First-principles data

| crystal | space group | case | functional | remark | energy relative to the C2 ordering with 33% unlike pairs [meV atom⁻¹] |
|---|---|---|---|---|---|
| TeSe$_{5}$ | #5 | ordered C2 structure with 17% unlike-atom pairs | HSEsol | doubtful: it includes the strain energy of another functional's geometry | 2.772 |